With DFT (r2SCAN), we obtain for Hf₂PdZn in P4/mmm, #123 a 450 nm reflectance of 47 %, a 550 nm reflectance of 57 %, a 633 nm reflectance of 58 % and a 650 nm reflectance of 57 %.

With DFT (r2SCAN), we obtain for BaBiO₃ in R-3, #148 a 450 nm reflectance of 14 %, a 550 nm reflectance of 15 %, a 633 nm reflectance of 11 % and a 650 nm reflectance of 11 %.

With DFT (r2SCAN), we obtain for Zr₃Ir₂PdAl₃ in P-62m, #189 a 450 nm reflectance of 51 %, a 550 nm reflectance of 57 %, a 633 nm reflectance of 56 % and a 650 nm reflectance of 56 %.

With DFT (r2SCAN), we obtain for Hf₂CuIn in P4/mmm, #123 a 450 nm reflectance of 43 %, a 550 nm reflectance of 49 %, a 633 nm reflectance of 55 % and a 650 nm reflectance of 57 %.

With DFT (r2SCAN), we obtain for YNi₆Si₄ in P-6m2, #187 a 450 nm reflectance of 43 %, a 550 nm reflectance of 49 %, a 633 nm reflectance of 50 % and a 650 nm reflectance of 50 %.

Calculations on Ca₃Mg₄Si₄ in Immm, #71 with DFT (r2SCAN) yield a 450 nm reflectance of 59 %, a 550 nm reflectance of 54 %, a 633 nm reflectance of 50 % and a 650 nm reflectance of 49 %.

With DFT (r2SCAN), we obtain for Cu2MgMnS4 in I-42m a 450 nm reflectance of 22 %, a 550 nm reflectance of 11 %, a 633 nm reflectance of 5 % and a 650 nm reflectance of 4 %.

With DFT (r2SCAN), we obtain for WMoB in Fmmm, #69 a 450 nm reflectance of 53 %, a 550 nm reflectance of 53 %, a 633 nm reflectance of 52 % and a 650 nm reflectance of 52 %.

Calculations on BaYSn3 in Cmcm with DFT (r2SCAN) yield a 450 nm reflectance of 48 %, a 550 nm reflectance of 45 %, a 633 nm reflectance of 44 % and a 650 nm reflectance of 45 %.

With DFT (r2SCAN), we obtain for HfTa₂ in P6₃/mmc, #194 a 450 nm reflectance of 59 %, a 550 nm reflectance of 56 %, a 633 nm reflectance of 56 % and a 650 nm reflectance of 56 %.

Calculations on Sc₄Te₅S in C2/m, #12 with r²SCAN+rVV10 yield a 450 nm reflectance of 30 %, a 550 nm reflectance of 41 %, a 633 nm reflectance of 42 % and a 650 nm reflectance of 42 %.

Calculations on Mg₃Rh₂Ag in P4/mmm, #123 with DFT (r2SCAN) yield a 450 nm reflectance of 55 %, a 550 nm reflectance of 61 %, a 633 nm reflectance of 69 % and a 650 nm reflectance of 69 %.